First-principles data

Crystal	Space group	Functional	Bulk modulus [GPa]
InAl3Te6	Pm	r2SCAN	24
Be₆B₂S	Immm	r2SCAN	125